First-principles data

## adsorbate-free Mo(110), F atom (in F3W; bonded to W, and to Mo of the surface; one of 2 alike) of the adsorbed product of the step WF4* → WF3* + F* (earlier: WF6 dissociates at its bond to F, then the fragment gives F to the face), coverage 0.89 × 10¹⁴ cm⁻²
r2SCAN+rVV10 results
remark: the product may have lower forms
bond length F-W: 1.99 Å
bond length F-Mo (to the surface): 2.16 Å
height above the adsorbate-free surface's top heavy atom: 2.2 Å

## bare (0001) surface of α-Al2O3, F atom (bonded to W; one of 4 alike) of intact adsorbed WF6, coverage 0.73 × 10¹⁴ cm⁻²
r2SCAN+rVV10 results
remark: partly dissociated, with a bond stretched by over 18%; at best metastable, as a reacted form is lower; a bond of the surface opens
bond length F-W: 1.85 Å
height above the adsorbate-free surface's top heavy atom: 2.7 Å